Calculated properties

Hf3Ga5 in Cmcm | DFT (r2SCAN) | R(450 nm): 52 % | R(550 nm): 50 % | R(633 nm): 51 % | R(650 nm): 52 %
Ti9InGa2 in P4/mmm | DFT (r2SCAN) | 3d-projected electron count per Ti site in the occupied bands: 2.9 | occupied Ti 3d band center relative to the Fermi level: -1.27 eV | 5s-projected electron count per In site in the occupied bands: 1.2 | occupied In 5s band center relative to the Fermi level: -6.54 eV | 5p-projected electron count per In site in the occupied bands: 2.7 | occupied In 5p band center relative to the Fermi level: -2.62 eV
Rb3Ca2NpO6 in C2/m | DFT (r2SCAN) | electron effective mass me* along the a direction: 7.0 mₑ | electron effective mass along the b axis: 10 mₑ
YIrIn in P-62m | DFT (r2SCAN) | real dielectric function ε1(633 nm): -0.83 | imaginary permittivity ε″ at 633 nm: 13
ordered Cs0.5K1.5S in P-4m2 | r2SCAN+rVV10 | 5p-projected electron count per Cs site in the occupied bands: 5.9 | occupied Cs 5p band center relative to the valence band maximum: -8.04 eV | 3p-projected electron count per K site in the occupied bands: 6.0 | occupied K 3p band center relative to the valence band maximum: -13.52 eV | 3p-projected electron count per S site in the occupied bands: 5.4 | occupied S 3p band center relative to the valence band maximum: -0.48 eV
KRh2SbP in I4mm | DFT (r2SCAN) | average Bader volume of K: 21.2 Å³ | average Bader volume of Rh: 18.8 Å³ | average Bader volume of Sb: 32.7 Å³ | average Bader volume of P: 22.0 Å³
Mg2Zn3Al in R-3m | DFT (r2SCAN) | shortest Zn–Al bond length: 2.60 angstrom | shortest Mg–Zn bond length: 3.04 angstrom
Ba2Fe3F10 in P2_1/c | hybrid DFT (HSE06) | theoretical band-gap energy: 3.69 eV
Sr3Mg2Pd4 in C2/m | DFT (r2SCAN) | R(450 nm): 43 % | R(550 nm): 48 % | R(633 nm): 56 % | R(650 nm): 57 %
CaMg3Ag2 in P63/mmc | DFT (r2SCAN) | average Bader volume of Ca: 15.4 Å³ | average Bader volume of Mg: 9.8 Å³ | average Bader volume of Ag: 44.5 Å³
Zr2Ti4In3N3 in C2/c | DFT (r2SCAN) | cell volume per atom: 15.3 Å³ per atom
RuCd2H6 in Fm-3m | DFT (r2SCAN) | ΔE(VB1–VB2): 0.00 eV
Ni5CuZn6 in Cmmm | DFT (r2SCAN) | unscreened Drude plasma energy: 6.17 eV | lowest principal unscreened plasma frequency: 5.19 eV | lowest volume plasmon energy Ep: 13.58 eV | localised surface plasmon Q factor (−ε1/ε2) for 633 nm light: 0.66 | solar absorptance of an opaque sample: 35 % | fraction of daylight transmitted by a 10-nm-thick film: 40 %
SrLa4Y3Se8 in R-3m | r2SCAN+rVV10 | average Bader volume of Sr: 17.7 Å³ | average Bader volume of La: 23.8 Å³ | average Bader volume of Y: 16.3 Å³ | average Bader volume of Se: 32.7 Å³
Zr3RhAu2Zn3 in P-62m | DFT (r2SCAN) | dip position in the reflection spectrum: 730 nm | reflectance at the dip minimum: 46 %
LaSc2Pd3 in P4/mmm | DFT (r2SCAN) | worst-axis resistivity scaling figure of merit ρ0 × λ: 16.5 ×10⁻¹⁶ Ω m²